DFT results

Formula & Space group & Case & Method & Result \\
\hline
TaRhSn & F-43m & +4.5% biaxial strain in the (001) plane, other dimensions held & DFT (PBEsol) & energy relative to the unstrained cell 86.79 meV/atom; mean in-plane stress, positive in tension 14.71 GPa \\
Cs$_3$KPb$_4$O$_6$ (cesium potassium lead oxide) & R3 & - & DFT-LDA & energy of formation -1.49 eV per atom \\
Mo$_3$WO$_{12}$ (molybdenum tungsten oxide) & Cm & -2.4% (001) biaxial strain & r2SCAN+SOC & energy relative to the unstrained cell 9.879 meV/atom; mean in-plane stress, positive in tension -5.079 GPa \\
Ga$_4$AlAs$_5$ (gallium aluminum arsenide) & R3m & - & PET-MAD-S 1.6+D3(BJ) (machine-learned potential) & elastic Debye temperature 333.8 K \\